monoclinic HfZnP [Pm, monoclinic]; r2SCAN+rVV10; D_calc 9.09 g/cm3; energy relative to competing phases 56 meV atom⁻¹; E_coh 4.89 eV atom⁻¹; N(EF) 0.26 per eV per atom
Ga2RuO7 [P21/c]; r2SCAN+rVV10; D_calc 5.34 g/cm3; energy relative to competing phases 49 meV atom⁻¹; E_coh 4.68 eV atom⁻¹